Calculated properties

When mobile holes (h⁺) in 6H-perovskite Ba₃CaSb₂O₉ is calculated with HSE06 + SOC (remark: The holes are so heavy that they may hop rather than move in bands, which the calculation assumes), the thermopower S with 1e+18 carriers/cm³ at 900 K is 868 μV/K, the thermopower S with 1e+19 carriers/cm³ at 900 K is 670 μV/K, the thermopower S with 1e+20 carriers/cm³ at 900 K is 472 μV/K and the thermopower S with 1e+21 carriers/cm³ at 900 K is 276 μV/K.

When Ba(O₂)₅ (P4/mmm) is calculated with r²SCAN+rVV10 (remark: has imaginary modes; may be too low, without LO-TO splitting), the high-frequency edge of the phonon DOS is 1607 cm⁻¹.

When mobile holes (h⁺) in BaMgSi (P4/nmm) is calculated with r²SCAN + SOC (remark: The undoped crystal's own electrons and holes change the coefficient by 10 μV/K or more up to 10²⁰ per cm³ at 300 K, up to 10²⁰ at 600 K and up to 10²¹ at 900 K, and the second set's often at heavier doping and lower temperature too. Those values hang on the overlap, and on giving electrons and holes the same relaxation time. r2SCAN can close a real gap. HSE06 gives these bands no gap), the thermopower S with 1e+18 carriers/cm³ at room temperature is 11 μV/K, the thermopower S with 1e+19 carriers/cm³ at room temperature is 11 μV/K, the thermopower S with 1e+20 carriers/cm³ at room temperature is 13 μV/K and the thermopower S with 1e+21 carriers/cm³ at room temperature is 20 μV/K.

We ran DFT (r2SCAN) on Sr2TmTaO6 (P21/c) (at 300 K) and found that its cubic force at classical thermal amplitudes (% of harmonic) is 15, its 100 × τ_4ph⁻¹/τ_total⁻¹ for heat-carrying modes is 11 and its coherence contribution to lattice thermal conductivity in percent is 14.